DFT results

* amorphous oxide with a metal composition of In:Ga:Zn = 2:3:1, Ga atom (bonded to 4 O at 1.82 to 1.90 Å) (the lower in coupling of 2 such), defect-free, melt-quenched sample 1: LAK on r2SCAN geometries (remark: such values missed their lab check; a learned potential made the glass) quadrupole coupling C_Q of ⁷¹Ga 11.5 MHz
* an N vacancy near the interface of Al2O3 on GaN(0001), 0.9 Å into the GaN from interface 2, the N face, (000-1), of GaN against Al2O3, at a site bonded to 1 Al + 3 Ga: HISS (remark: one site in one model; shallow levels aren't counted) stable charge with the Fermi level at the VBM of GaN 3 e, stable charge with the Fermi level at the CBM of GaN 0.00 e
* amorphous TiO2 with 4.1 OH/nm², reaction C4H12NSi* + H2 → C4H13NSi + H* at a full inhibitor layer of bis(dimethylamino)dimethylsilane (bound by SiMe2(NMe2)2 + H* → SiC4H12N* + C2H7N; 2.0 per nm²), cell footprint 1.46 nm²: optB88-vdW//r2SCAN+rVV10 (remark: r2SCAN+rVV10 missed its lab check on layers' densities and losses; one patch of a glass that a learned potential made) reaction energy (from the separated reactants to the adsorbed products) 0.87 eV, reaction energy (from the separated reactants to the separated products) 2.25 eV, desorption energy of the gaseous product 1.37 eV
* amorphous In-Ga-Zn oxide (In:Ga:Zn = 1:3:6), Zn atom (with a share of the trapped electrons; neighbours O at 1.99, 2.13 and 2.22 Å; nearest metal Zn at 2.51 Å; 2.69 Å from the defect) at interstitial H (charge -1; as a hydroxyl; nearest metals Zn at 2.5 Å, Zn at 2.6 Å, Zn at 2.7 Å, Ga at 2.8 Å and Ga at 2.8 Å): DFT (r2SCAN) (remark: such values missed their lab check; a learned potential made the glass; metals trap two of the electrons, and in HSE06 such forms are almost never as stable as charge +1) quadrupole coupling C_Q of ⁶⁷Zn 28.3 MHz, field-gradient asymmetry η 0.60
* a-InGaZnO4 (cooling rate 270 K/ps), Zn atom (bonded to 4 O; 2.44 Å from the defect) at interstitial H (charge +1; as a hydroxyl; nearest metals Zn at 2.4 Å, Zn at 2.6 Å, In at 2.7 Å, Ga at 3.0 Å and In at 3.0 Å): DFT (r2SCAN) (remark: not checked against measurements; a learned potential made the glass; includes a lasting rearrangement of the glass; without the cell's charged background, about 0.2 eV higher per unit of positive charge; with the core hole its sign may differ) initial-state Zn 1s binding-energy shift (relative to its element's mean in the defect-free film) -0.09 eV, initial-state Zn 1s binding-energy shift (relative to the same atom without the defect) -0.02 eV
* dissociation of adsorbed SiHCl2 into SiCl2* and H* on Si-terminated TaSi2(10-12): optB88-vdW//rev-vdW-DF2 (remark: not checked against measurements) reaction energy (each species adsorbed separately) -0.08 eV
* atomic O adsorbed on bare MgO(100), coverage 0.71 per nm²: r2SCAN+rVV10 shortest bond from adsorbate O to surface Mg 2.07 Å, shortest bond from adsorbate O to surface O 1.51 Å
* (0001)-oriented β-Si3N4 with 6.0 NH2 and 6.0 NH surface species per nm², band of the twist of CH2 bonded to two C (one mode per cell) at the reacting site after the step N-H* + Si(nPr)Cl3 → N-Si(nPr)Cl2* + HCl, cell covering 1.5 square nanometres: DFT (PBEsol) (remark: not checked against measurements; the product may have lower forms) infrared intensity (per cell, field normal to the surface) 5.9 km/mol
* Cu adatom on bare InP(110), adsorption only, no surface reaction: rev-vdW-DF2 (remark: the same calculation in r2SCAN+rVV10 missed its lab check; an atom lies within the surface) binding energy against the free atom (positive if bound) 2.30 eV
* α-GaN, v(Ga) center, spin state with total moment 2 μB for defect charge -1 and 1 μB for defect charge -2: HISS (remark: such values missed their lab check) emission width at 0 K (electron capture at charge -1) 0.45 eV, emission width at 0 K (hole capture at charge -2) 0.43 eV
* bare TiN(100), reaction Ru(EtCp)2 → C14H17Ru* + H* (by C-H scission, on the surface's metal atoms; Ru(EtCp)2 = bis(ethylcyclopentadienyl)ruthenium) at a full inhibitor layer of hexanethiol (bound by HexSH → C6H13S* + ½ H2; 5.6 per nm²), less one molecule per cell,, 1.78 nm² cell: rev-vdW-DF2//r2SCAN+rVV10 (remark: not checked against measurements; from a constrained structure, not a true saddle) transition-state energy (relative to the separated reactants) 2.95 eV, activation barrier (from the adsorbed state) 3.51 eV, shift of the transition-state energy by the inhibitor (inhibited less uninhibited surface, each at its best site) 2.46 eV
* polar orthorhombic (Pca21) Hf0.5Zr0.5O2 with Sc on 6.25% of the cation sites and compensating vacancies on 1.56% of the O sites, (111) film at +3% biaxial strain, one quasi-random Hf15Zr15Sc2O63 cell, uniform polarization reversal through the tetragonal structure: HSE06 on r2SCAN+rVV10 geometries (remark: not checked against measurements) switching barrier 21.7 meV per formula unit
* K–Os pair (neutral atoms, isolated), interaction energy as a fraction of the bare internuclear repulsion, lowest state identified: scalar-relativistic r2SCAN (remark: not checked against measurements; lacks spin-orbit coupling, which matters here) screening function (1.6 Å apart) 0.000686, screening function (1.8 Å apart) 0.000289, screening function (2 Å apart) 0.000111, screening function (2.2 Å apart) -2.01e-05, screening function (2.4 Å apart) -0.000111
* freestanding (110)-oriented Hf0.5Zr0.5O2 thin film 8 cation layers thick, cut from the ferroelectric orthorhombic Pca2_1 phase, polar along c, Hf and Zr ordered in alternate layers, after adsorption of 1 NH3 on each face of the 37 Å² cell: r2SCAN+rVV10 (remark: not checked against measurements) surface stress along the cell's 5.06 Å edge (positive if tensile) -2.10 N/m, surface stress perpendicular to the cell's 5.06 Å edge (positive if tensile) 0.49 N/m, magnitude of the shear surface stress along the cell's 5.06 Å edge 0.01 N/m
* C2H2 adsorbed on Si-terminated hexagonal MoSi2(10-11): detailed balance with unit sticking on r2SCAN+rVV10//rev-vdW-DF2 (remark: the same calculation in rev-vdW-DF2 missed its lab check on binding energies) log10 of the desorption rate constant in s⁻¹ (200 °C) -13.6, log10 of the desorption rate constant in s⁻¹ (300 °C) -8.2, log10 of the desorption rate constant in s⁻¹ (400 °C) -4.4
* Σ = 3 (22-1)/(001)[1-10] asymmetrical tilt boundary in CsCl-type NiAl: DFT (PBEsol) (remark: not checked against measurements) grain boundary energy 0.600 J/m²
* B3-type GaN with cation-site occupancies of 8.33% Ca and 8.33% Hf, fully relaxed Ga40Ca4Hf4N48 supercell, one special quasi-random structure: DFT (LDA) (remark: not checked against measurements) lattice constant a 4.548 Å
* substitutional As on the In site in freestanding InSe monolayer: rev-vdW-DF2 (remark: its spin or shape changed in this method; such values missed their lab check) transition level above valence band (+1/0) 0.33 eV, transition level below conduction band (+1/0) 1.14 eV, transition level relative to the vacuum level (+1/0) -5.83 eV, transition level above valence band (0/-1) 2.02 eV, transition level below conduction band (0/-1) -0.55 eV, transition level relative to the vacuum level (0/-1) -4.14 eV
* gaseous MoOCl(NMe2), name: chloro(dimethylamido)oxomolybdenum: CCSD(T)//ωB97X-D3(BJ) (remark: not checked against measurements; a ground state's spin is unsure) adiabatic ionization energy 7.27 eV, vertical electron affinity 1.19 eV, adiabatic electron affinity 1.43 eV
* H-terminated 4H-SiC(000-1) (one H per surface C atom), band of the bend of CH bonded to three Si (mixed with the antisymmetric Si-C stretch of CH bonded to three Si; 11 modes per cell), cell covering 1.0 square nanometres: DFT (PBEsol) (remark: not checked against measurements; rough, from few k-points) infrared intensity (per cell, summed over both in-plane directions) 3600 km/mol
* diamond (Fd-3m) with N on 1.56% of the C sites (2.8×10²¹ cm⁻³), periodic array of neutral dopants, at the undoped r2SCAN lattice, site symmetry 3m, no spin-orbit coupling: LAK on r2SCAN geometries (remark: not checked against measurements; one dopant per cell can't show mixed charge states) number of free carriers per dopant in the host's bands 0.00
* CCC adsorbed on Al/Ir-terminated IrAl(110): RPBE//rev-vdW-DF2 (remark: the same calculation in rev-vdW-DF2 missed its lab check) formation energy (against CH4(g) and H2(g)) 6.89 eV
* NH2NH(ads) → NHNH(ads) + H(ads) on the Ni(111) surface: harmonic transition-state theory on r2SCAN+rVV10//rev-vdW-DF2 (remark: the same calculation in rev-vdW-DF2 missed its lab check on barriers) log10 of the forward rate constant in s⁻¹ (200 °C) 0.5, log10 of the forward rate constant in s⁻¹ (300 °C) 2.8, log10 of the forward rate constant in s⁻¹ (400 °C) 4.5, log10 of the backward rate constant in s⁻¹ (300 °C, per site at unit coverages) 2.6
* Y–Zr pair (neutral atoms, isolated), pair energy minus the sum of the isolated-atom energies, lowest state found: scalar-relativistic CCSD(T) (remark: not checked against measurements) interaction energy (1.6 Å apart) 14.67 eV, interaction energy (1.8 Å apart) 4.632 eV, interaction energy (2 Å apart) 0.608 eV, interaction energy (2.2 Å apart) -1.028 eV, interaction energy (2.4 Å apart) -1.093 eV
* the bcc W(110) / CsCl-type NiAl(110) junction, listed from the bottom up, matched at 6:4 surface cells, strained by up to 2.2%, each crystal's close-packed rows turned from the last one's by 16°: r2SCAN + Landauer transport (remark: this method missed its lab check on sharp joins of pure metals; an idealized interface) specific resistance 2.55 fΩ m², mean electron reflection probability (incident from the lower W) 65.2 %, mean electron reflection probability (incident from the upper NiAl) 74.1 %, Landauer conductance per area 0.2729 ×10¹⁵ S/m²
* SiMe3Cl adsorbed on amorphous SiO2 with 4.1 Si-CH3 per nm², 0.69 intact molecules per nm²: r2SCAN+rVV10 (remark: one small patch, and a learned potential made the glass) net Bader charge on the adsorbate 0.01 e, vacuum level shift on adsorption 0.10 eV
* an extra O atom in amorphous Ta2N, in one cell, at the highest saddle of the easiest endless path, with nearby atoms Ta 1.98, Ta 1.99, Ta 2.20 Å away: DFT (r2SCAN) (remark: a learned potential made the glass) imaginary vibrational frequency of O in the fixed host (lowest of three modes) 127 cm⁻¹, vibrational frequency of O in the fixed host (middle of three modes) 322 cm⁻¹, vibrational frequency of O in the fixed host (highest of three modes) 711 cm⁻¹
* SiClF2* dissociation to SiF2* + Cl* on Si-terminated PtSi(011) (cell axes ordered b < a < c): rev-vdW-DF2 Si-Cl distance in the transition state (breaking bond) 2.73 Å, magnitude of the transition state's imaginary frequency (rigid slab) 121 cm-1, net Bader charge on the adsorbate in the transition state -0.25 e, zero-point correction to the forward barrier -0.03 eV
* gas-phase ion-pair formation e⁻ + Ta(OMe)4 → Ta(OMe)3⁺ + OCH3⁻ + e⁻: B2GP-PLYP-D3(BJ)//ωB97X-D3(BJ) (remark: not checked against measurements) thermochemical threshold energy at 0 K 7.99 eV
* reaction 2 Co(CH2CHCH2)(CO)3(g) + 9 AlH3(N(CH3)3)(g) → Co2Al9(s) + 9 N(CH3)3(g) + 2 CH3CHCH2(g) + 6 CO(g) + 25/2 H2(g): rev-vdW-DF2 (remark: this method missed its lab check, putting depositions too far uphill) electronic reaction energy 0.56 eV, reaction free energy with each gas at 1 bar (200 °C) -11.24 eV, reaction free energy with each gas at 1 bar (300 °C) -13.53 eV, reaction free energy with each gas at 1 bar (400 °C) -15.84 eV
* SiI3* dissociation to SiI2* + I* on Si-terminated IrSi(011) (cell axes ordered b < a < c): optB88-vdW//rev-vdW-DF2 (remark: the same calculation in rev-vdW-DF2 missed its lab check; the saddle has no imaginary mode on a rigid slab; the top lies below the separated reactants or products) activation barrier from the adsorbed reactant -0.01 eV
* AlOF (amorphous), reaction Al* + 3 F* + HBr(g) → Al vacancy + AlF2Br(g) + HF(g) at a top Al atom (originally bonded to 4 F and 2 O), rebuilt surface, 1.39 nm² simulation cell: ωB97M-V//r2SCAN+rVV10 (remark: r2SCAN+rVV10 missed its lab check on which materials etch; one site of one small amorphous model) overall reaction energy per atom removed 5.61 eV